## smithsonite (ZnCO3) (space group No. 167)
G0W0 with the Bethe-Salpeter equation (from r2SCAN) results
remark: estimated for the indirect exciton, with the direct one at 6.13 eV
calculated G0W0+BSE optical gap: 5.17 eV

## Bi6Rh2Ni (space group No. 14)
r2SCAN results
D_calc: 11.40 g/cm³
energy above the convex hull of competing phases: 25 meV per atom
cohesive energy per atom: 3.38 eV/atom
DOS(EF): 0.35 per eV per atom

## Be6HgH12 (space group R-3)
r2SCAN results
E_form: -0.1 eV/atom

## Ga12La5SrBa2 (space group No. 25)
r2SCAN+rVV10 results
elongation of the equilibrium crystal shape: 1.02
equilibrium crystal shape (ECS) flatness: 2.75
percentage area of the main crystallographic form in the equilibrium habit: 55 %
mean surface energy of the equilibrium morphology: 0.65 J m⁻²
formation energy of a 5-nanometer particle: -0.512 eV/atom

## HgZnBeTe3 (space group C2221)
r2SCAN+rVV10 results
hydrogenic donor binding energy: 17.3 meV
donor Bohr radius: 31.8 Å
ε_static (point-charge screening): 13.0

## Sr3P2 (space group No. 206)
r2SCAN results
compression modulus: 35 GPa

## GeO2 (space group Pbcn)
HSE06 results
calculated Eg (direct): 4.13 eV
observed: GeO2 (rutile, P42/mnm): band gap 4.68 eV

## NiCuK2O4 (space group No. 31)
r2SCAN+U results
modulus of rigidity: 19 GPa
modulus of elasticity: 50 GPa